First-principles data

## triclinic La12Sn5S28 (P1)
r2SCAN+rVV10 results
5d-projected electron count per La site in the occupied bands: 1.7
4f-projected electron count per La site in the occupied bands: 0.2
lanthanum 4f band centre (filled states only, valence band top at zero): -1.32 eV
5s-projected electron count per Sn site in the occupied bands: 1.1
tin 5s band centre (filled states only, valence band top at zero): -8.18 eV
5p-projected electron count per Sn site in the occupied bands: 2.0

## tetragonal YTi4Ru5 (P4/mmm)
r2SCAN results
4d-projected electron count per Y site in the occupied bands: 2.2
yttrium 4d band centre (filled states only, Fermi level at zero): -2.26 eV
3d-projected electron count per Ti site in the occupied bands: 2.7
titanium 3d band centre (filled states only, Fermi level at zero): -2.51 eV
4d-projected electron count per Ru site in the occupied bands: 7.4
ruthenium 4d band centre (filled states only, Fermi level at zero): -2.61 eV

## ScCoAs (Pnma)
r2SCAN results
4p-projected electron count per As site in the occupied bands: 4.0
arsenic 4p band centre (filled states only, Fermi level at zero): -4.50 eV

## triclinic SnP2O3Cl8 (P-1)
r2SCAN+rVV10 results
5s-projected electron count per Sn site in the occupied bands: 0.9
tin 5s band centre (filled states only, valence band top at zero): -7.93 eV
5p-projected electron count per Sn site in the occupied bands: 1.0
tin 5p band centre (filled states only, valence band top at zero): -3.91 eV
3p-projected electron count per P site in the occupied bands: 1.3
phosphorus 3p band centre (filled states only, valence band top at zero): -5.76 eV